DFT-r2SCAN predicts that Ir2HfSn (P63/mmc, #194) has an E_form of -0.65 eV atom⁻¹.

DFT-r2SCAN gives Ti13Ge3 (Pmm2, #25) an E_form of -0.30 eV atom⁻¹.

DFT-r2SCAN gives Li3Cd2RhO6 (C2/m, #12) an E_form of -1.42 eV atom⁻¹.

DFT-r2SCAN gives Ti4AuZn5 (C2/m, #12) an E_form of -0.25 eV atom⁻¹.

DFT-r2SCAN gives Y3AuC (Pnma) an E_form of -0.62 eV atom⁻¹.

DFT-r2SCAN gives Sr2Pd6ZnAs (C2/m) an E_form of -0.60 eV atom⁻¹.

r2SCAN+rVV10 gives NiNTe (Immm, #71) an E_form of -0.04 eV atom⁻¹.

r2SCAN+U predicts that Cs3PuBr6 (P21/c) has an E_form of -2.06 eV atom⁻¹.

r2SCAN+rVV10 predicts that BaCuTe2Se4 (I-42m, #121) has an E_form of -0.64 eV atom⁻¹.

DFT-r2SCAN gives FrTl5F6 (C2/m, #12) an E_form of -1.98 eV atom⁻¹.

DFT-r2SCAN gives Ca3PtO6 (R-3) an E_form of -2.15 eV atom⁻¹.

DFT-r2SCAN predicts that ordered TiSb0.5P0.5 (R3m, #160) has an E_form of -0.95 eV atom⁻¹.

DFT-r2SCAN predicts that Ti2Si (P-62m, #189) has an E_form of -0.71 eV atom⁻¹.

r2SCAN+rVV10 predicts that Na2BaNpBr8 (P2/m, #10) has an E_form of -1.85 eV atom⁻¹.

r2SCAN+U gives MnRhIrO6 (P-31c, #163) an E_form of -1.18 eV atom⁻¹.

DFT-r2SCAN gives Ti5Pd6Al (Cmmm, #65) an E_form of -0.60 eV atom⁻¹.

DFT-r2SCAN predicts that Ba2AuZn3Sn4 (P-4m2, #115) has an E_form of -0.50 eV atom⁻¹.

DFT-r2SCAN gives La2Ir5Zn5 (Pmmm, #47) an E_form of -0.54 eV atom⁻¹.

DFT-r2SCAN predicts that Mg6PdGa2 (P-62m) has an E_form of -0.29 eV atom⁻¹.

r2SCAN+rVV10 gives C18H10F12I2N2 (P-1) an E_form of -0.58 eV atom⁻¹.

r2SCAN+rVV10 gives ordered KZnSb0.5As0.5 (P-6m2, #187) an E_form of -0.52 eV atom⁻¹.

DFT-r2SCAN predicts that Ba5Zn4Al (P4/mmm) has an E_form of -0.14 eV atom⁻¹.

DFT-r2SCAN predicts that Sc3Hf2 (C2/c, #15) has an E_form of 0.04 eV atom⁻¹.

DFT-r2SCAN gives Li2InSbS4 (P2/m, #10) an E_form of -0.90 eV atom⁻¹.

DFT-r2SCAN gives Ti3Ir (Fm-3m, #225) an E_form of -0.62 eV atom⁻¹.

DFT-r2SCAN predicts that Y2NiRh4P3 (P-4m2, #115) has an E_form of -1.08 eV atom⁻¹.

DFT-r2SCAN predicts that FeNiRhZn (F-43m) has an E_form of -0.27 eV atom⁻¹.

DFT-r2SCAN gives LiAgF4 (C2/c, #15) an E_form of -1.89 eV atom⁻¹.

DFT-r2SCAN gives Ag2OF2 (C2/m) an E_form of -0.87 eV atom⁻¹.

DFT-r2SCAN gives Sr3PtIn3Ge2 (P-62m) an E_form of -0.71 eV atom⁻¹.

DFT-r2SCAN gives Hf2Fe3Ru (P63/mmc, #194) an E_form of -0.31 eV atom⁻¹.

r2SCAN+rVV10 predicts that RbFeSeS (C2/m, #12) has an E_form of -0.99 eV atom⁻¹.